First-principles data

Al2Ag2La (space group No. 129)
functional: DFT (r2SCAN)
reflectance at 450 nm: 55 %
reflectance at 550 nm: 54 %
reflectance at 633 nm: 52 %
reflectance at 650 nm: 52 %

calcium hexaboride (space group No. 221)
functional: DFT (r2SCAN)
reflectance at 450 nm: 36 %
reflectance at 550 nm: 30 %
reflectance at 633 nm: 28 %
reflectance at 650 nm: 27 %

BiIn2Pd8 (space group No. 123)
functional: DFT (r2SCAN)
reflectance at 450 nm: 59 %
reflectance at 550 nm: 66 %
reflectance at 633 nm: 67 %
reflectance at 650 nm: 67 %

Y2Pd2Sn (space group Immm)
functional: DFT (r2SCAN)
reflectance at 450 nm: 38 %
reflectance at 550 nm: 50 %
reflectance at 633 nm: 57 %
reflectance at 650 nm: 59 %

SnSc6Sb2Se3 (space group No. 12)
functional: DFT (r2SCAN)
reflectance at 450 nm: 37 %
reflectance at 550 nm: 39 %
reflectance at 633 nm: 41 %
reflectance at 650 nm: 41 %

AuPd2Rh (space group No. 166)
functional: DFT (r2SCAN)
reflectance at 450 nm: 65 %
reflectance at 550 nm: 69 %
reflectance at 633 nm: 70 %
reflectance at 650 nm: 71 %

TaY2La3N6 (space group No. 12)
functional: DFT (r2SCAN)
reflectance at 450 nm: 24 %
reflectance at 550 nm: 21 %
reflectance at 633 nm: 13 %
reflectance at 650 nm: 11 %

MgRuIn2 (space group Cmcm)
functional: DFT (r2SCAN)
reflectance at 450 nm: 45 %
reflectance at 550 nm: 48 %
reflectance at 633 nm: 55 %
reflectance at 650 nm: 56 %

IrAuTe4 (space group No. 10)
functional: r²SCAN+rVV10
reflectance at 450 nm: 48 %
reflectance at 550 nm: 54 %
reflectance at 633 nm: 53 %
reflectance at 650 nm: 52 %

Ga5Zn6Ag (space group No. 47)
functional: DFT (r2SCAN)
reflectance at 450 nm: 78 %
reflectance at 550 nm: 78 %
reflectance at 633 nm: 78 %
reflectance at 650 nm: 78 %

IrFe5 (space group No. 65)
functional: DFT (r2SCAN)
reflectance at 450 nm: 51 %
reflectance at 550 nm: 56 %
reflectance at 633 nm: 58 %
reflectance at 650 nm: 58 %

Cu2RhTa (space group No. 119)
functional: DFT (r2SCAN)
reflectance at 450 nm: 52 %
reflectance at 550 nm: 51 %
reflectance at 633 nm: 53 %
reflectance at 650 nm: 53 %

Au4Mg2ScCa (space group No. 166)
functional: DFT (r2SCAN)
reflectance at 450 nm: 49 %
reflectance at 550 nm: 65 %
reflectance at 633 nm: 74 %
reflectance at 650 nm: 76 %

Ti5C4O (space group No. 12)
functional: DFT (r2SCAN)
reflectance at 450 nm: 42 %
reflectance at 550 nm: 39 %
reflectance at 633 nm: 36 %
reflectance at 650 nm: 36 %

Cu5Mg (space group No. 12)
functional: DFT (r2SCAN)
reflectance at 450 nm: 50 %
reflectance at 550 nm: 67 %
reflectance at 633 nm: 84 %
reflectance at 650 nm: 87 %

ZnRhDy (space group No. 62)
functional: DFT (r2SCAN)
reflectance at 450 nm: 54 %
reflectance at 550 nm: 56 %
reflectance at 633 nm: 56 %
reflectance at 650 nm: 57 %

Sn3AuMg4 (space group No. 123)
functional: DFT (r2SCAN)
reflectance at 450 nm: 79 %
reflectance at 550 nm: 78 %
reflectance at 633 nm: 82 %
reflectance at 650 nm: 84 %

Au5Cu2Pd2 (space group No. 2)
functional: DFT (r2SCAN)
reflectance at 450 nm: 52 %
reflectance at 550 nm: 58 %
reflectance at 633 nm: 63 %
reflectance at 650 nm: 64 %

iron platinum (space group No. 141)
functional: DFT (r2SCAN)
reflectance at 450 nm: 60 %
reflectance at 550 nm: 56 %
reflectance at 633 nm: 57 %
reflectance at 650 nm: 57 %

Sn2PdSc (space group No. 123)
functional: DFT (r2SCAN)
reflectance at 450 nm: 58 %
reflectance at 550 nm: 59 %
reflectance at 633 nm: 59 %
reflectance at 650 nm: 59 %

SnRu2Mg2 (space group No. 127)
functional: DFT (r2SCAN)
reflectance at 450 nm: 47 %
reflectance at 550 nm: 47 %
reflectance at 633 nm: 50 %
reflectance at 650 nm: 51 %

Ba2RhInN (space group P4/mmm)
functional: r²SCAN+rVV10
reflectance at 450 nm: 48 %
reflectance at 550 nm: 51 %
reflectance at 633 nm: 55 %
reflectance at 650 nm: 55 %

PtZr3O (space group No. 63)
functional: DFT (r2SCAN)
reflectance at 450 nm: 53 %
reflectance at 550 nm: 57 %
reflectance at 633 nm: 55 %
reflectance at 650 nm: 56 %

AlMoHf2 (space group No. 123)
functional: DFT (r2SCAN)
reflectance at 450 nm: 54 %
reflectance at 550 nm: 50 %
reflectance at 633 nm: 48 %
reflectance at 650 nm: 49 %

ZnCo2V2 (space group No. 127)
functional: DFT (r2SCAN)
reflectance at 450 nm: 60 %
reflectance at 550 nm: 60 %
reflectance at 633 nm: 62 %
reflectance at 650 nm: 63 %

Zn2IrRh3 (space group No. 123)
functional: DFT (r2SCAN)
reflectance at 450 nm: 67 %
reflectance at 550 nm: 68 %
reflectance at 633 nm: 69 %
reflectance at 650 nm: 68 %

Zn5Ag5Ba2 (space group No. 47)
functional: DFT (r2SCAN)
reflectance at 450 nm: 69 %
reflectance at 550 nm: 70 %
reflectance at 633 nm: 72 %
reflectance at 650 nm: 71 %

AgCu2Pd5Ca2 (space group No. 127)
functional: DFT (r2SCAN)
reflectance at 450 nm: 51 %
reflectance at 550 nm: 55 %
reflectance at 633 nm: 58 %
reflectance at 650 nm: 57 %

AgPd2Mn (space group No. 123)
functional: DFT (r2SCAN)
reflectance at 450 nm: 62 %
reflectance at 550 nm: 62 %
reflectance at 633 nm: 62 %
reflectance at 650 nm: 62 %

PtFeHf2 (space group No. 123)
functional: DFT (r2SCAN)
reflectance at 450 nm: 47 %
reflectance at 550 nm: 49 %
reflectance at 633 nm: 49 %
reflectance at 650 nm: 49 %

Cu4Mg8Y (space group No. 139)
functional: DFT (r2SCAN)
reflectance at 450 nm: 63 %
reflectance at 550 nm: 64 %
reflectance at 633 nm: 63 %
reflectance at 650 nm: 64 %

RuMg2Sc (space group No. 71)
functional: DFT (r2SCAN)
reflectance at 450 nm: 57 %
reflectance at 550 nm: 55 %
reflectance at 633 nm: 56 %
reflectance at 650 nm: 56 %